compound  symmetry  method  directionally averaged hole effective mass (harmonic mean) [m0]
orthorhombic SrHN  Cmcm  GGA-PBEsol  0.517
tetragonal MgMoO₄  P4/nbm  r²SCAN  2.537